When MgOBr (C2/m) is calculated with r2SCAN+D3(BJ), the formation enthalpy is -1.78 eV atom⁻¹.
We ran BEEF-vdW on Ba₆Sr₂CaZn₃ (Cmm2) and found that its formation enthalpy is -0.11 eV atom⁻¹.
When ZnAlB₄ (Immm) is calculated with PBEsol, the formation enthalpy is 0.09 eV atom⁻¹.
We ran MS-PBEl on ordered BSi₁.₅Ge₀.₅P (C2) and found that its formation enthalpy is -0.14 eV atom⁻¹.
When La2YO3 (P-3m1) is calculated with MACE-MPA-0 (machine-learned potential), the formation enthalpy is -3.00 eV atom⁻¹.
We ran r2SCAN on ordered Cd₀.₅Hg₀.₂₅Zn₀.₂₅Se₀.₇₅S₀.₂₅ (Pmm2) and found that its formation enthalpy is -0.66 eV atom⁻¹.
We ran HSE06 on ZnInAl3 (Cm) and found that its formation enthalpy is 0.11 eV atom⁻¹.
We ran HSE06 on Sn₅CdSe₆ (C2/m) (remark: doubtful: it includes the strain energy of another functional's geometry) and found that its formation enthalpy is -0.42 eV atom⁻¹.
When Sn₂Cd₃Se₂Te₃ (R3m) is calculated with PBEsol, the formation enthalpy is -0.35 eV atom⁻¹.
When Ta2ZrC3 (Immm) is calculated with SG4, the formation enthalpy is -0.79 eV atom⁻¹.
When K2SCl4Br2 (I4/m) is calculated with r2SCAN, the formation enthalpy is -1.11 eV atom⁻¹.
We ran RPA@r2SCAN on gallium arsenate (F4̄3m) and found that its formation enthalpy is -1.60 eV atom⁻¹. When GaAsO4 (P3121) is measured, the formation enthalpy is -240.6 kcal/mol (298 K).
When Ba₂LuVO₆ (Fm3̄m) is calculated with HSE06, the formation enthalpy is -3.05 eV atom⁻¹.
When ordered Ga₀.₄Al₀.₆P (Imm2) is calculated with r2SCAN+rVV10 (remark: doubtful: it includes the strain energy of another functional's geometry), the formation enthalpy is -0.64 eV atom⁻¹.
We ran HSE06 on ordered Zr₀.₅Hf₀.₅N (R3̄m) and found that its formation enthalpy is -1.81 eV atom⁻¹.
When CoAgCu₃ (R3m) is calculated with MACE-MPA-0 (machine-learned potential), the formation enthalpy is 0.19 eV atom⁻¹.
When Hf₂ZrCo₃Zn₃In₃ (Imm2) is calculated with PET-OMat-S (machine-learned potential), the formation enthalpy is -0.17 eV atom⁻¹.
When La₄PAsBiSb (P2/m) is calculated with r2SCAN+SOC (remark: doubtful: it includes the strain energy of another functional's geometry), the formation enthalpy is -1.60 eV atom⁻¹.
We ran r2SCAN on In₃SeS (P2/m) and found that its formation enthalpy is -0.49 eV atom⁻¹.
We ran r2SCAN on Zr₃CoPtNiAl₃ (P6̄) and found that its formation enthalpy is -0.80 eV atom⁻¹.
When ordered Cs₀.₂₅K₀.₂₅Rb₀.₅MgSb (I4mm) is calculated with r2SCAN, the formation enthalpy is -0.74 eV atom⁻¹.
When ZnO (I4/m) is calculated with r2SCAN+D3(BJ)-ATM (remark: doubtful: it includes the strain energy of another functional's geometry), the formation enthalpy is -1.51 eV atom⁻¹. In experiments on ZnO (P63mc), the formation enthalpy is -348.28 kJ/mol, or -1.8048 eV/atom (298.15 K).
When Ga₄B₂As₃Sb₃ (P3m1) is calculated with LDA, the formation enthalpy is 0.18 eV atom⁻¹.
We ran r2SCAN+D3(BJ) on La2GaSbTe6 (Cm) and found that its formation enthalpy is -0.91 eV atom⁻¹.